At the DFT (PBEsol) level, the (332) surface of TiN (titanium nitride) [Fm-3m] (off-axis (111) (N termination), non-reconstructed, step termination of lowest PBEsol energy at midpoint μ, min. coordination 3 at N, nitrogen deficiency of 0.67 atoms/period after accounting for bulk and terraces) (remark: not checked against measurements) shows a work function of 5.61 eV. As measured, TiN (Fm-3m) has a work function of 3.75 eV.
At the PBE0-D3(BJ)/SMD//B3LYP-D4 level, aqueous-phase Ga–As bond scission in the GaAs cluster model Ga(OH)2(H2O)-AsH2 by CH3COOH (3 additional explicit water molecules, 1 M etchant, pathway in which the metal first binds the incoming group) (remark: this method missed its lab check; the change with temperature is unreliable; a lower path may exist; the metal has fewer neighbors than in many solids, so may react far more easily than its film; the metal may hold too few waters; ωB97M-V's barriers on metals are below measured ones) shows a log10 of the Eyring rate per bond in s⁻¹ (80 °C, 1 mol/L of etchant) of 0.0.
At the PBEsol ΔSCF on r2SCAN+rVV10 geometries level, a C atom (bonded to 3 H and C; 0.6 Å above the adsorbate-free surface's top heavy atom) of intact adsorbed acetylacetone (enol) on amorphous Al2O3 with 7.2 OH per nm² (coverage 0.90 per nm²) (remark: not checked against measurements; one small patch, and a learned potential made the glass; the surface is metastable, as it has a lower form) shows a core-level C 1s binding-energy shift (relative to C bonded to 3 H and C in gaseous Hacac, 1.49 Å from its heavy neighbour) of -0.90 eV.
According to r2SCAN+rVV10, an antipolar o-ZrO2 (001) film (Pbca, freestanding, 6 cation layers thick) (hkl in the 10.1 × 5.3 × 5.1 Å cell setting, 5 H2O/53 Å² adsorbed on each face) (remark: not checked against measurements; some molecules are loosely bound and turn easily; sensitive to the arrangement of H) has a mean bond length of O bound to 2 cations (at the face with the lower vacuum level) of 2.02 Å, a mean Bader charge of O bound to 2 cations (at the face with the lower vacuum level) of -1.29 e, a mean bond length of O bound to 3 cations (at the face with the lower vacuum level) of 2.12 Å, a mean Bader charge of O bound to 3 cations (at the face with the lower vacuum level) of -1.33 e, a mean bond length of OH bound to 1 cation (at the face with the lower vacuum level) of 2.16 Å and a mean Bader charge of OH bound to 1 cation (at the face with the lower vacuum level) of -0.70 e.
According to r2SCAN+rVV10, polar orthorhombic (Pca21) Hf0.5Zr0.5O2 with Gd on 6.25% of the cation sites and compensating vacancies on 1.56% of the O sites ((111) film at -1% biaxial strain, one quasi-random Hf15Zr15Gd2O63 cell, uniform polarization reversal with oxygen crossing the cation planes, through Pbcm) (remark: this method missed its lab check; real films switch at far lower fields) has an intrinsic coercive field from the path's steepest slope (forward) of 16.6 MV/cm and an intrinsic coercive field from the path's steepest slope (backward) of 15.4 MV/cm.
At the harmonic transition-state theory on optB88-vdW//rev-vdW-DF2 level, the splitting of surface-bound CNH into surface-bound CN and one hydrogen adatom on the molybdenum/silicon-terminated (110) face of tetragonal MoSi2 (remark: the same calculation in rev-vdW-DF2 missed its lab check on barriers) shows a log10 of the forward rate constant in s⁻¹ (200 °C) of 2.6, a log10 of the forward rate constant in s⁻¹ (300 °C) of 4.5, a log10 of the forward rate constant in s⁻¹ (400 °C) of 5.9 and a log10 of the backward rate constant in s⁻¹ (300 °C, per site at unit coverages) of 5.5.
At the RPBE + Boltzmann transport with electron-phonon scattering level, L12 Ir3Nb (remark: the same calculation in r2SCAN missed its lab check) shows a phonon-limited resistivity at 295 K of 8.60 μΩ cm and an electron mean free path at 295 K, as ρλ over the phonon-limited resistivity of 14.5 nm.
At the RPBE//rev-vdW-DF2 level, the reaction NH3* + F* → NH2* + HF* on Mo(110) precovered with 7.1 F per nm² (lateral cell area: 1.12 nm²) (remark: the layer rearranges into a higher form than its reference, and a lower one may exist) shows an activation barrier from the separately adsorbed reactants of 0.99 eV and an energy of the transition state less that on the clean surface, both relative to the gas of 0.56 eV.
According to CCSD(T)//PBE0-D3(BJ), the gas-phase reaction SeMe(nPr) → SeMe + nPr has a bond dissociation enthalpy at 298 K of 260.0 kJ/mol.
According to r2SCAN+rVV10, the (-101) surface of monoclinic (P21/c) HfO2 (with water at a chemical potential of -1.0 eV from a free molecule's energy at 0 K, lowest termination found) (remark: not checked against measurements) has a water coverage of 8.6 H2O per nm².
According to rev-vdW-DF2, Ru in place of one Co atom 0.1 Å below the Co/Si-terminated CoSi(100) surface (remark: this method missed its lab check on pure metals) has a segregation energy (from the like site 4.3 Å deep, negative if this site is favored) of -0.30 eV.
At the r2SCAN+rVV10 level, the reaction O-H* + Mo(NtBu)2(NMe2)2 → O-Mo(NtBu)(NHtBu)(NMe2)2* (Mo(NtBu)2(NMe2)2 = bis(tert-butylimido)bis(dimethylamido)molybdenum) on amorphous SiO2 with 4.1 OH per 100 Å² of surface (slab cell with a surface area of 1.45 nm²) (remark: this method missed its lab check on barriers; a lower path may exist; one patch of a glass that a learned potential made; the reference surface relaxed to a lower form; the slab has a lower form) shows a transition-state energy (relative to the separated reactants) of -1.30 eV.
At the r2SCAN+rVV10 level, P21/c HfO2 co-doped with 12.5% Y and 6.25% Ce on the cation sublattice, charge-compensated by vacancies on 3.12% of O sites (0 GPa, Hf26Y4Ce2O62 quasirandom supercell, single configuration) shows a density of 9.137 g/cm³ and an effective polar phonon frequency of 325 cm-1.
According to ωB97X-D3(BJ), the gas-phase ligand exchange TaI5 + Al(CH3)2Cl → TaClI4 + Al(CH3)2I has a Ta-Cl distance (new bond in the first product) of 2.31 Å, a Ta-Cl Mayer bond order (new bond in the first product) of 1.17, a Hirshfeld charge on the Ta in the first product of 0.38 e, a Al-I distance (new bond in the second product) of 2.47 Å, a Al-I Mayer bond order (new bond in the second product) of 1.13 and a Hirshfeld charge on the Al in the second product of 0.53 e.
At the ωB97M-V//ωB97X-D3(BJ) level, gas-phase protolytic ligand exchange between MoF6 and CH3CH(CH3)OH forming Mo(CH3CH(CH3)O)F5 and HF (remark: this method missed its lab check on transition metals' reaction enthalpies) shows a reaction enthalpy at 298 K of -38.3 kJ/mol, a Gibbs energy of reaction at 100 °C and 1 bar of -35.2 kJ/mol, a Gibbs energy of reaction at 200 °C and 1 bar of -33.8 kJ/mol, a Gibbs energy of reaction at 300 °C and 1 bar of -32.3 kJ/mol and a Gibbs energy of reaction at 400 °C and 1 bar of -30.9 kJ/mol.
According to transition-state theory on rev-vdW-DF2//r2SCAN+rVV10, the reaction Ru(tmm)(CO)3 → C7H5O3Ru* + H* (by C-H scission; Ru(tmm)(CO)3 = tricarbonyl(trimethylenemethane)ruthenium) on clean Ru(0001) (1.01 nm² slab cell, gas phase at 10 Pa) (remark: this method missed its lab check on sticking probabilities; assumes that the H is carried off; the adsorbed molecule has a nearly broken bond; with estimated vibrations) has a log10 of the net rate per site in s⁻¹, ignoring competing reactions (150 °C) of 4.2, a log10 of the net rate per site in s⁻¹, ignoring competing reactions (250 °C) of 4.2, a log10 of the net rate per site in s⁻¹, ignoring competing reactions (350 °C) of 4.1 and a log10 of the net rate per site in s⁻¹, ignoring competing reactions (450 °C) of 4.1.
At the hybrid DFT (HSE06) level, wurtzite AlN co-doped with Mg (8.33% of cation sites) and Hf (8.33% of cation sites) (0 GPa, Al40Mg4Hf4N48 quasirandom supercell, single configuration) (remark: the same calculation in r2SCAN+rVV10 missed its lab check) shows an electromechanical coupling kt² of 11.4 %.
According to PBEsol on HSE06 geometries, the vacancy-copper pair (V_Zn–Cu_Zn) in wurtzite zinc oxide [P63mc] (charge 0, spin 3/2, about C1 symmetry, nucleus: Zn with 4 O at 1.94 to 2.00 Å, 5.63 Å from the atom with the most spin) (remark: another electronic state than HSE06's; sensitive to the k-mesh; the isotropic part lacks core polarization) has an isotropic ⁶⁷Zn hyperfine coupling a of -4.00 MHz and an axial ⁶⁷Zn hyperfine coupling b (A∥ = a + 2b) of -0.46 MHz.
At the DFT (r2SCAN) level, an O atom (bonded to 1 In and 2 Ga; 3.52 Å from the defect) at an O vacancy holding two H (charge +2; as one H on metal and a hydroxyl; the missing O was bonded to 1 In and 2 Ga; nearest metals Ga at 2.0 Å, In at 2.0 Å, Ga at 2.5 Å, Zn at 3.5 Å and Ga at 3.5 Å) in amorphous 2:3:1 indium-gallium-zinc oxide (remark: such values missed their lab check; a learned potential made the glass) shows a quadrupole coupling C_Q of ¹⁷O of 3.53 MHz and a field-gradient asymmetry η of 0.45.
At the DFT (r2SCAN) level, an O atom (bonded to 1 In and 2 Ga; to 2 In and 2 Ga without the defect; 3.79 Å from the defect) at interstitial H (charge -1; as a hydroxyl; nearest metals Ga at 2.2 Å, In at 2.6 Å, In at 2.6 Å, Zn at 2.9 Å and In at 3.4 Å) in melt-quenched amorphous InGaZnO4 (quench rate 270 K/ps) (remark: such values missed their lab check; a learned potential made the glass; it may ionize in a larger cell; metals trap two of the electrons, and in HSE06 such forms are almost never as stable as charge +1) shows a quadrupole coupling C_Q of ¹⁷O of 4.75 MHz and a field-gradient asymmetry η of 0.88.
At the r2SCAN+rVV10 level, Zr(NMe2)4 adsorbed on hydroxylated bixbyite Y2O3(111), with 3.1 bridging OH per nm² (associative (non-dissociative) adsorption at 0.52 nm⁻²) (remark: not checked against measurements) shows an adsorption energy (negative if bound) of -2.59 eV.
At the RPBE//r2SCAN+rVV10 level, the removal of one surface atom as SiF(g) on Si(110), with one H on each top Si atom, after replacing 2.4 H per nm² by F (1.25 nm² cell) (remark: not checked against measurements; an upper bound) shows a removal energy (at the easiest site found, with any ligands taken from the surface) of 4.61 eV.
According to r2SCAN-D4/SMD//B3LYP-D4 with 12 explicit outer waters, the equilibrium [GaCl3(H2O)](aq) + Cl⁻(aq) ⇌ [GaCl4]⁻(aq) + H2O (remark: the same calculation in ωB97M-V/SMD missed its lab check; the method's mean absolute error on like measurements is 1.9 log units) has a log10 of the binding constant at 25 °C of -5.3.
According to optB88-vdW//rev-vdW-DF2, the surface reaction TiCl4(ads) + SiI3(ads) → TiCl3(ads) + SiClI3(ads) on Si-terminated C54 TiSi2(111) (remark: this method puts whole depositions too far uphill) has a reaction energy (each species adsorbed separately) of 0.80 eV.